First-principles data

V2TiMoO8 (space group Immm, orthorhombic), phosphorus dopant on an oxygen site (P_O) (next to 1 Mo, 1 Ti and 1 V), 1 out of 24; r2SCAN; mean density of states in a window of roughly ±0.4 eV centred on EF 0.274 states/eV per atom; total spin moment per cell 11 Bohr magnetons; largest local spin magnetic moment μ_spin 1.588 Bohr magnetons
MoSi3C4 (space group Pmm2, orthorhombic), neutral silicon vacancy defect (Vac_Si) (site 2 of 2), cell size N_atoms = 32; GFN1-xTB (tight binding); mean density of states in a window of roughly ±0.4 eV centred on EF 0.482 states/eV per atom
ordered PdIn0.5Ga0.5(110) (space group P4/mmm, tetragonal), 10.9 Å thick layer; r2SCAN; mean nearest-neighbor separation 2.632 angstrom; vertical distance between the film's topmost and bottommost nuclei 9.161 angstrom; shortest interatomic distance 2.533 angstrom
BaSrTiSe4 (space group P2_1/m, monoclinic), niobium dopant on a titanium site (Nb_Ti), 1 out of 4; r2SCAN; substitution energy E_sub 1.93 eV
FeRh4Si2(10-11) (space group R-3m, rhombohedral), 6.9 Å thick layer; vdW-DF-C09; mean density of states in a window of roughly ±0.2 eV centred on EF 0.621 states/eV per atom; spin polarisation of the electronic states near the Fermi level -16.99 %; largest local spin magnetic moment μ_spin 3.031 Bohr magnetons
Mg3CdZn2O6 (space group C222), neutral F interstitial, 24-atom cell, from the pure elements; SevenNet-0 (machine-learned potential); formation energy -0.80 eV
Y2RhGa3, film with its surfaces parallel to the (10-10) planes, roughly 14 angstroms thick, using the ordered phase's crystallographic axes, outermost gallium atoms replaced by aluminum; r2SCAN; computed band gap 0.00 eV
Sr2MnPt7P3 (space group F222, orthorhombic), boron dopant on a phosphorus site (B_P) (4-fold site), 1 out of 6; HSE06; total spin moment per cell 9.889 Bohr magnetons; largest local spin magnetic moment μ_spin 4.503 Bohr magnetons
Zr3Fe (space group Cmcm); r2SCAN; mean density of states in a window of roughly ±0.4 eV centred on EF 1.184 states/eV per atom
Y3Sc2AlN6(010) (space group C2/m, monoclinic), 4.9 Å thick layer; PBEsol; E_surf 2.72 J m⁻²
SnPtS4 (space group P3m1, trigonal), neutral interstitial argon (Ar_i), cell size N_atoms = 24; HSE06@PBE; computed maximum gap around the Fermi energy 0.918 eV; computed energy separation between the highest filled and lowest empty states 0.918 eV
YCuSi (space group P63/mmc); LDA; mean density of states in a window of roughly ±0.4 eV centred on EF 0.474 states/eV per atom
Nb6Mo5Al (space group C2/m, monoclinic), neutral niobium vacancy defect (Vac_Nb) (next to 1 Al, 7 Mo and 6 Nb), relative to the pure elements, supercell of 24 atoms; r2SCAN; formation energy 4.39 eV
Sr2AlO4 (space group I4/mmm); r2SCAN; mean atomic volume 12.8 Å³/atom
KBiS2 (space group P-3m1), (10-10) surface, 14.0 Å film; PBEsol; E_surf 0.33 J m⁻²
MnFeAl2 (space group I-4m2), Zn substituting for Al (site 2 of 2), 1 in 18; PBEsol; mean density of states in a window of roughly ±0.4 eV centred on EF 0.756 states/eV per atom; spin polarisation of the electronic states near the Fermi level -32.97 %; total spin moment per cell 41.04 Bohr magnetons; largest local spin magnetic moment μ_spin 2.541 Bohr magnetons